DFT results

Formula & Symmetry & Method & Result \\
\hline
EuDyAgS$_3$ & C2/m, No. 12 & r2SCAN meta-GGA & net magnetic moment excluding Dy 4f moments 0.00 μB per formula unit \\
CeDyN2 & R-3m & r2SCAN meta-GGA & net magnetic moment excluding Dy 4f moments 0.00 μB per formula unit \\
Rb$_4$Ce$_3$DyS$_8$ & R$\bar{3}$m, No. 166 & r2SCAN+rVV10 & net magnetic moment excluding Dy 4f moments 1 μB per formula unit; magnetic polarization J without the 4f moments of dysprosium 0.025 T \\
GdDyS2Cl2 & Pmm2 & r2SCAN+rVV10 & net magnetic moment excluding Dy 4f moments 0.00 μB per formula unit \\